When VK2RbO4 [Ccc2] is calculated with r²SCAN, the E_f is -2.3 eV atom⁻¹.
When PdNiRb2F6 [R-3m] is calculated with r²SCAN+U, the E_f is -2.4 eV atom⁻¹.
When VSn3Sr4O12 [P2_1/c] is calculated with r²SCAN+U, the E_f is -2.6 eV atom⁻¹.
When Hf2NaN3 [P-3m1] is calculated with GGA-PBE, the E_f is -1.4 eV atom⁻¹.
When mu-Fe6Ta7 is calculated with GGA-PBE, the E_f is -0.2 eV atom⁻¹.
We ran r²SCAN+rVV10 on K4SeBr2 [R-3m] and found that its E_f is -1.6 eV atom⁻¹.
When PtLaBr [P4/nmm] is calculated with r²SCAN+rVV10, the E_f is -1.6 eV atom⁻¹.
When Mn4SrBaAs4 [P4/mmm] is calculated with r²SCAN, the E_f is -1.0 eV atom⁻¹.
We ran r²SCAN+rVV10 on Cs2BrCl [P4/mmm] and found that its E_f is -2.2 eV atom⁻¹.
We ran r²SCAN on NbKB2O6 [Pmn2_1] and found that its E_f is -2.7 eV atom⁻¹.
When Cr3Si-type PbZr3 is calculated with GGA-PBE, the E_f is -0.2 eV atom⁻¹.
We ran HSEsol on Ba3Ge7S17 [P1] and found that its E_f is -0.9 eV atom⁻¹.
We ran r²SCAN on CdTlI3 [Pnma] and found that its E_f is -0.7 eV atom⁻¹.
When NiThC [P4_2/mmc] is calculated with r²SCAN, the E_f is -0.4 eV atom⁻¹.
We ran GGA-PBE on Ca4N5 [Pbam] and found that its E_f is -0.6 eV atom⁻¹.
We ran r²SCAN on Mn2BaAs2O [P4/mmm] and found that its E_f is -1.2 eV atom⁻¹.
When Pt2YKAs2 [P6_3/mmc] is calculated with r²SCAN, the E_f is -1.0 eV atom⁻¹.
When Li2BC3 [P6/mmm] is calculated with GGA-PBE, the E_f is -0.2 eV atom⁻¹.
Experiment gives Bi2Ca3 (P-3m1) a formation enthalpy of -448 kJ/mol (La2O3 type (D5_2), 298 K). When Bi2Ca3 [P-3m1] is calculated with r²SCAN+rVV10, the E_f is -1.0 eV atom⁻¹.
When Ta3W6As [P4/mmm] is calculated with r²SCAN, the E_f is 0.0 eV atom⁻¹.
When Ir2Rh5Li7B4 [Amm2] is calculated with r²SCAN, the E_f is -0.4 eV atom⁻¹.
When TaON [P2_13] is calculated with r²SCAN, the E_f is -1.8 eV atom⁻¹.
We ran GGA-PBE on SnYbLi [F-43m] and found that its E_f is -0.3 eV atom⁻¹.
When ScLa2O4 [Cmce] is calculated with GGA-PBE, the E_f is -3.2 eV atom⁻¹.
When CrBa2F6 [Cmce] is calculated with r²SCAN+U, the E_f is -3.7 eV atom⁻¹.
We ran GGA-PBE on CaY2As2 [P4/mbm] and found that its E_f is -1.2 eV atom⁻¹.
When SbSI (phase not stated) is measured, the formation enthalpy is -25.4 kcal/mol (vapour pressure measurement). When paraelectric SbSI [Pnma] is calculated with optB86b-vdW, the E_f is -0.4 eV atom⁻¹.
When V6BaO12 [I4/m] is calculated with r²SCAN+U, the E_f is -2.6 eV atom⁻¹.
We ran r²SCAN on TlWSe2Cl [Pca21] and found that its E_f is -0.8 eV atom⁻¹.
We ran r²SCAN on SrP [P-62m] and found that its E_f is -1.3 eV atom⁻¹.
When Co3K5O8 [I-4] is calculated with r²SCAN+U, the E_f is -1.3 eV atom⁻¹.
Experiment gives BaSe (Fm-3m) a formation enthalpy of -378.7 kJ/mol (powder, 298.15 K, aqueous solution calorimetry). When rock-salt BaSe [Fm-3m] is calculated with r²SCAN+rVV10, the E_f is -2.4 eV atom⁻¹.